Calculations on the reaction H2O → OH* + H* (dissociative adsorption) on bare β-Ga2O3(010) (1.37 nm² cell) with ωB97M-V//r2SCAN+rVV10 (remark: not checked against measurements) yield an adsorption energy before reaction (negative if bound) of -1.65 eV, a reaction energy (from the separated reactants to the product) of -1.79 eV and a reaction energy (from the separated reactants to the product, at the best site found) of -2.70 eV.
Calculations on F on O's site in amorphous In-Ga-Zn oxide (In:Ga:Zn = 2:1:3) (mean over sites) with DD-PBE0 + transition-state theory with r2SCAN prefactors (remark: a learned potential made the glass; not checked against measurements; a lower hop is often missed; one hop doesn't show how mobile it is) yield a log10 of the lowest-barrier hop's rate per second (charge +1, F moves to another place, at 100 °C) of -12.9, a log10 of the lowest-barrier hop's rate per second (charge +1, F moves to another place, at 250 °C) of -5.6 and a log10 of the lowest-barrier hop's rate per second (charge +1, F moves to another place, at 400 °C) of -1.6.
With RPBE at r2SCAN's lattice, we obtain for the (B_C–B_C) defect complex in cubic C (space group Fd-3m) (charge 0, D3d symmetry, atom: one of the defect's two B, with 3 C and 1 B as neighbours) a single-atom (Einstein) wavenumber (stiffest axis, with all other atoms held) of 1032 cm-1.
With PBEsol on r2SCAN+rVV10 geometries, we obtain for perovskite SrTiO3 with 6 Sr replaced by Ca and 6 Ti by Zr in a supercell of 8 formula units (one quasirandom arrangement, vanishing stress tensor, sp. gr. P1, pseudocubic directions labeled so that a ≤ b ≤ c) (remark: this method missed its lab check) an optical permittivity along a of 4.92, an optical permittivity along b of 4.97 and an optical permittivity along c of 4.86.
Calculations on an O atom (of a hydroxyl; neighbours Zn at 1.99 Å (which has 4 O), Zn at 2.13 Å (4 O), In at 2.29 Å (6 O); H at 0.989 Å; 0.99 Å from the defect) at interstitial H (charge +1; as a hydroxyl; nearest metals Zn at 2.5 Å, Zn at 2.5 Å, In at 2.7 Å, In at 2.9 Å and Zn at 3.1 Å) in amorphous InZnO_x (In/Zn = 1/2) with r2SCAN with a full core hole (remark: such values missed their lab check; a learned potential made the glass; includes a lasting rearrangement of the glass) yield a shift of the onset of the O K-edge absorption (relative to the same atom without the defect) of 1.79 eV and a shift of the centroid of the O K-edge absorption (relative to the same atom without the defect) of 1.25 eV.
Calculations on the reaction Al(MeCp)I* → AlI* + (MeCp)* on Al-terminated D023-ZrAl3(110) with r2SCAN+rVV10//rev-vdW-DF2 (remark: this method puts whole depositions too far uphill) yield a reaction energy (each species adsorbed separately) of 0.20 eV.
With HSE06, we obtain for a substitutional fluorine impurity (F_O) in amorphous In-Ga-Zn-O of composition In:Ga:Zn = 1:4:1 (threefold O site in the pristine host, with Ga at 1.82 Å, Zn at 1.96 Å and In at 2.08 Å) (remark: a learned potential made the glass; not checked against measurements; one site in one model) a Fermi level, counted upwards from the conduction band minimum, at which the ion takes two electrons and parts into a neutral O vacancy and a distant ion (charge +1) of 0.00 eV.
Calculations on SiH4* → SiH3* + H* on tetragonal MoSi2(112), Si-terminated, 9.7 CO nm⁻² precoverage (lateral cell area: 1.24 nm²) with RPBE//rev-vdW-DF2 (remark: the surface itself rearranges; an adsorbed state may be short-lived; the layer has a lower arrangement that the search missed; may include a further rebuilding of the surface; the reactant is unbound in this method, so this means little; the top lies below the separated reactants or products) yield an activation barrier from the adsorbed reactant of 1.39 eV.
With r2SCAN, we obtain for As-substituted CdTe (F-43m, 6.25% As occupancy on the Te site, 9.0×10²⁰ cm⁻³) (periodically repeated neutral impurity, at the pure host's r2SCAN+rVV10 lattice constants, SOC not included) (remark: not checked against measurements) a Fermi level below the valence band edge of 0.174 eV and a Fermi level below the conduction band edge of 1.286 eV.
Calculations on a freestanding anatase-phase (I41/amd) TiO2 nanosheet with (101) faces and 6 cation layers (2×1 supercell, non-passivated, 1 Be_Ti and 1 V_O in each 39 Å² cell, dopants placed in the outermost cation layer) with one-shot HSE06 on r2SCAN+rVV10 orbitals and geometries (remark: not checked against measurements) yield a solution energy (taking up wurtzite BeO and giving off rutile TiO2) of 1.381 eV per Be.
Calculations on Cl trapped at a vacancy of Al in Ta2AlC (space group P63/mmc) (Cl next to 3 Ta, including the vacancy's formation, Cl taken from HCl with release of H2, removed Al referred to the pure element) with RPBE on rescaled r2SCAN geometries (remark: not checked against measurements) yield a solution energy (without zero-point energy) of 3.69 eV and a solution energy (with zero-point energy from r2SCAN) of 3.70 eV.
With PBE0-D3(BJ)/SMD//B3LYP-D4, we obtain for the aqueous oxidation of the Ge-Ge bond of GeH-Ge at a corner of a ten-atom cage cut from germanium and capped with H, as on a (111) face (a cluster model of germanium) by HO2⁻ (3 further explicit waters, etchant at 1 mol/L, multistep oxidation) (remark: this method missed its lab check; no saddle was found, so a constrained structure stands in for it; in ωB97M-V/SMD it lies below a neighboring minimum, so is no barrier from that side) a Gibbs energy of the first transition state relative to the separated reactants (Ge-O forms, 25 °C) of 100.2 kJ/mol.
With HSE06, we obtain for V_C near the interface of SiO2 on the 4H polytype of SiC, (1-100) face (4H-SiC side of interface 1, depth 5.6 Å, site with 4 Si neighbors) (remark: one site in one model; this method missed its lab check) a transition level above valence band of 4H-SiC (-1/-2) of 2.74 eV, a transition level below conduction band of 4H-SiC (-1/-2) of 0.39 eV, a transition level above valence band of amorphous SiO2 (-1/-2) of 4.90 eV and a transition level below conduction band of amorphous SiO2 (-1/-2) of 2.57 eV.
Calculations on the point defect O_i in rhombohedral Bi3SbTe6 (space group R-3m) (ordered phase of the alloy) with HSE06 (remark: a charge may not be stable; a lower state may be missing; spin-orbit coupling matters here, and is left out; this method missed its lab check) yield a transition level above valence band (0/-2) of 0.52 eV and a transition level below conduction band (0/-2) of 0.20 eV.
With PBEsol on HSE06 geometries, we obtain for the point defect Pd_Al in wurtzite AlN (space group P6_3mc) (charge +1, spin 1, about C3v symmetry, nucleus: Pd with 4 N at 2.00 to 2.05 Å, part of the defect and with the most spin) (remark: transition-metal guests' couplings missed their lab check; the orbital term is left out, and may be large) an axial ¹⁰⁵Pd hyperfine coupling b (A∥ = a + 2b) of 21.9 MHz.
Calculations on a Zn atom (with a share of the trapped electrons; neighbours O at 2.03 and 2.05 Å; nearest metal Zn at 2.64 Å; 2.63 Å from the defect) at interstitial H (charge -1; as a hydroxyl; nearest metals Zn at 2.4 Å, Zn at 2.6 Å, Zn at 2.6 Å, Zn at 2.6 Å and Zn at 2.7 Å) in amorphous GaZnO_x (Ga/Zn = 1/2) with r2SCAN ΔSCF (remark: not checked against measurements; a learned potential made the glass; metals trap two of the electrons, and in HSE06 such forms are almost never as stable as charge +1; includes a lasting rearrangement of the glass; without the cell's charged background, about 0.2 eV higher per unit of positive charge) yield a core-level Zn 2p binding-energy shift (relative to its element's mean in the defect-free film) of 0.33 eV.